Calculated properties

With r2SCAN+rVV10, we obtain for V(Zr) (q = 0) in ordered ReO3-type ZrFeF₆ (supercell of 32 atoms) (remark: doubtful: the smearing may have much effect on the result) a net spin magnetization integrated over the cell of 19.42 Bohr magnetons and a largest atomic spin magnetic moment of 4.080 Bohr magnetons.
With DFT (PBEsol), we obtain for a (100)-oriented surface of uranium iridium silicide UIrSi₃ (space group I4mm) (d_slab = 4.1 Å) a specific surface energy of 1.6 J/m².
Calculations on a (100)-oriented surface of calcium lanthanum nitride Ca₅LaN₄ (space group C2/m) (d_slab = 7.6 Å) with DFT (LDA) yield a specific surface energy of 0.7 J/m².
With HISS, we obtain for the (0001) surface of Fr3As (space group P63/mmc) (5.7 Å film) a conduction band minimum below the vacuum level of 1.6 eV.
With r2SCAN+rVV10, we obtain for Y(Ca) in Ca₂Pd₃Ag intermetallic (space group R3̄m) (12.5% Y doping) a density of electronic states g(E) within roughly 0.4 eV on either side of the Fermi level of 0.397 states/eV per atom.
With SevenNet-0 (machine-learned potential), we obtain for the chromium tungsten boride CrWB₂ (space group I4₁md) a CrB–WB mixing energy (I41/amd endmembers as reference) of 5.296 meV/atom.
With DFT (LDA), we obtain for Y2ScInN (space group P4/mmm) (remark: doubtful: it includes the strain energy of another functional's geometry) a Sc₃InN–Y₃InN mixing energy (Pm3̄m endmembers as reference) of 19.54 meV/atom.
With MS0, we obtain for ordered BiAsSe₂Te₀.₂₅S₀.₇₅ (space group Pm) (remark: doubtful: it includes the strain energy of another functional's geometry) a ΔH_f of -0.1 eV/atom.